Calculated properties

Task: estimate the TASK result for interstitial H near the SiO<sub>2</sub>/4H-SiC interfaces on both polar faces (model 3) (0.1 Å into the amorphous SiO2 from interface 2, the C face, (000-1), of 4H-SiC against SiO2, bonded to 1 C at charge +1, bonded to 1 Si at charge -1) (remark: one site in one model; a metastable level in HSE06; its depth differs with its charge; the same calculation in HSE06 missed its lab check).
Answer: position of the 0/-1 charge transition level relative to the valence-band maximum of 4H-SiC 0.86 eV